With r²SCAN, we obtain for Ru3Ti5 (space group P4/mmm, #123) an energy of formation of -0.62 eV per atom. Calculations on K2UO4 (space group I4/mmm) with r²SCAN yield a shear modulus of 31 GPa and a Young's modulus of 80 GPa.